Calculated properties

A pair made of substitutional Ti on the Si site and antisite Si on the C sublattice in 4H-CSi (4H polytype, charge +1, spin 1/2, on the quasi-cubic site of C and the quasi-cubic site of Si, about C3v symmetry, nucleus: Si with 4 C at 1.89 to 1.90 Å, 3.36 Å from the atom with the most spin) was studied in r2SCAN on HSE06 geometries, where its atomic spin population (Voronoi partitioning) equals 0.001 electrons. Within PBEsol on HSE06 geometries, a pair made of a H interstitial defect and substitutional La on the Hf site in ferroelectric orthorhombic HfO2 (charge +1, spin 1/2, about C1 symmetry, nucleus: La with 8 O at 2.25 to 2.91 Å and 1 H at 2.87 Å, part of the defect, 2.3 Å from the atom with the most spin) (remark: a lower, rearranged state exists; the electron may be partly the host's own) is found to have an atomic spin population (Voronoi partitioning) of 0.037 electrons. A Zn substitutional in diamond (C) (charge 0, spin 1, about C2v symmetry, nucleus: C with 4 C at 1.53 to 1.55 Å, 4.53 Å from the atom with the most spin, mean of 4 alike) was studied in r2SCAN on HSE06 geometries, where its atomic spin population (Voronoi partitioning) equals 0.017 electrons. A pair made of a Mn interstitial defect and a Ga substitutional in diamond cubic Si (charge +1, spin 5/2, about C3v symmetry, nucleus: Si with 4 Si at 2.35 to 2.36 Å, 4.62 Å from the atom with the most spin, mean of 3 alike) was studied in HSE06 hybrid DFT, where its atomic spin population (Voronoi partitioning) equals 0.007 electrons, its spin-up minus spin-down s occupation in the atom's PAW sphere equals 0.001 electrons and its atomic p spin population ρ_p (PAW sphere) equals 0.002 electrons. Within HSE06 hybrid DFT, Mn on Ge's site in diamond-cubic Ge (space group Fd-3m) (at the measured lattice, charge -2, spin 5/2, about Td symmetry, nucleus: Ge with 4 Ge at 2.44 to 2.45 Å, 6.19 Å from the atom with the most spin, mean of 12 alike) is found to have an atomic spin population (Voronoi partitioning) of 0.008 electrons, a spin-up minus spin-down s occupation in the atom's PAW sphere of 0.002 electrons and an atomic p spin population ρ_p (PAW sphere) of 0.003 electrons. Substitutional Zn on the Si site in zinc-blende GeSi (an ordered alloy, charge -1, spin 1/2, about Cs symmetry, nucleus: Si with 4 Ge at 2.40 Å, 6.02 Å from the atom with the most spin, mean of 2 alike) was studied in DD-PBE0 on HSE06 geometries (remark: probably depends on the cell's size), where its atomic spin population (Voronoi partitioning) equals 0.012 electrons. Within PBEsol on HSE06 geometries, a pair made of substitutional Hf on the Al site and substitutional Ge on the Al site in wurtzite AlN (space group P63mc) (charge +1, spin 1/2, about C1 symmetry, nucleus: Hf with 4 N at 2.02 to 2.08 Å, part of the defect, 2.89 Å from the atom with the most spin) (remark: this charge is never the stable one) is found to have an atomic spin population (Voronoi partitioning) of 0.167 electrons. Within HSE06 hybrid DFT, substitutional Os on the Ti site in rutile O2Ti (charge -1, spin 1/2, about C2h symmetry, nucleus: Ti with 6 O at 1.87 to 2.05 Å, 2.84 Å from the atom with the most spin, mean of 2 alike) is found to have an atomic spin population (Voronoi partitioning) of -0.008 electrons and a d-orbital spin population in the atom's PAW sphere of -0.008 electrons.